Crystal  System  Theory  Remark  Cation–anion polar displacement along the film normal in cation plane 2 [Å]  Cation–anion polar displacement along the film normal in cation plane 3 [Å]  Cation–anion polar displacement along the film normal in cation plane 4 [Å]  Cation–anion polar displacement along the film normal in cation plane 5 [Å]  Cation–anion polar displacement along the film normal in cation plane 6 [Å]  Cation–anion polar displacement along the film normal in cation plane 7 [Å]
short-circuited TiN(111)/Pca2_1-Hf0.5Zr0.5O2(001)/TiN(111) heterostructure with each electrode terminated by its Ti plane  8 cation planes thick, ordered alloy, rock-salt TiN strained to fit the film, abrupt single-domain model, polarization counted from cubic fluorite, polarized from bottom to top, with one added O atom between cation planes 3 and 4 from the bottom, one per 79 Å², neutral cell, planes counted from the interface that the polarization points away from  r²SCAN+rVV10  not checked against measurements; the film became distorted at an interface  0.32  0.33  0.23  0.17  0.18  0.11
Pca2_1 HfO2(001) ferroelectric capacitor with IrAl(110) top and bottom electrodes in short circuit  8 cation planes thick, CsCl-type IrAl strained to fit the film, abrupt single-domain model, polarization counted from cubic fluorite, polarized from bottom to top, with one O moved from the film's outermost layer into the electrode at the bottom interface, one per 79 Å², neutral cell, planes counted from the interface that the polarization points away from  r²SCAN+rVV10  not checked against measurements  0.29  0.30  0.30  0.31  0.31  0.32
zero-bias MIM junction of FE ZrO2(001) (Pca2_1) with Mo(110) on both sides  8 cation planes thick, bcc Mo strained to fit the film, abrupt single-domain model, polarization counted from cubic fluorite, with 1 O added for each outermost cation at its top interface, polarized toward the top interface, planes counted from the interface that the polarization points away from  r²SCAN+rVV10  not checked against measurements  0.27  0.28  0.29  0.29  0.29  0.29
zero-bias MIM junction of FE HfO2(001) (Pca2_1) with W(110) on both sides  8 cation planes thick, bcc W strained to fit the film, abrupt single-domain model, polarization counted from cubic fluorite, polarized from bottom to top, with one O moved from the film's outermost layer into the electrode at the bottom interface, one per 79 Å², neutral cell, planes counted from the interface that the polarization points away from  r²SCAN+rVV10  not checked against measurements  0.32  0.31  0.31  0.32  0.32  0.32